Calculated properties

We ran LAK ΔSCF on r²SCAN geometries on a Ga atom (with a share of the trapped electrons; neighbours O at 1.84, 1.94 and 1.95 Å; nearest metal Ga at 2.49 Å; 1.6 Å from the defect) at an O vacancy (charge 0; the missing O was bonded to 3 Ga; nearest metals Ga at 1.6 Å, Ga at 1.6 Å, Ga at 1.9 Å, Ga at 3.4 Å and Ga at 3.5 Å) in amorphous Ga2O3 (remark: not checked against measurements; a learned potential made the glass) and found that its Ga 2p chemical shift in binding energy, referenced to the average of all Ga sites in the defect-free film is 0.12 eV.
We ran HSE06 ΔSCF on r²SCAN geometries on a Ga atom (neighbours O at 1.80, 1.81, 1.87 and 1.94 Å; nearest metal Zn at 2.84 Å) in underdense amorphous InGaZnO₄ of density 5.24 g/cm³ (defect-free, quenched sample 1) (remark: not checked against measurements; a learned potential made the glass) and found that its Ga 2p chemical shift in binding energy, referenced to the average of all Ga sites in the defect-free film is 0.23 eV.
We ran HSE06 ΔSCF on r²SCAN geometries on a Ga atom (with a share of the trapped electrons; neighbours O at 1.85, 1.87 and 1.90 Å; nearest metal In at 2.80 Å; 1.52 Å from the defect) at an O vacancy holding one H (charge -1; as H on metal; the missing O was bonded to 2 In and 1 Ga; nearest metals Ga at 1.5 Å, In at 1.7 Å, In at 2.3 Å, Ga at 3.8 Å and In at 3.9 Å) in amorphous indium gallium zinc oxide with an atomic ratio of In:Ga:Zn = 2:1:1 (remark: not checked against measurements; a learned potential made the glass; metals trap two of the electrons, and in HSE06 such forms are almost never as stable as charge +1; without the cell's charged background, about 0.2 eV higher per unit of positive charge) and found that its Ga 2p chemical shift in binding energy, referenced to the average of all Ga sites in the defect-free film is -0.29 eV.
When P(Ga) in wurtzite gallium(III) nitride (space group P6₃mc, No. 186) (charge +2, atom: Ga with 4 N at 1.92 to 2.07 Å, 3.2 Å from the defect) is calculated with HSE06 ΔSCF on r²SCAN geometries (remark: such values missed their lab check, which had only other elements), the ΔBE(Ga 2p) vs. defect-free bulk is 1.03 eV.